Calculated properties

wurtzite AlN (P6<sub>3</sub>mc), (S<sub>N</sub> + Si<sub>Al</sub>) complex, net charge 0, C1 with pseudo-Cs symmetry | RPBE at r²SCAN's lattice | mean Si–N distance (defect Si to 3 N neighbours): 1.820 Å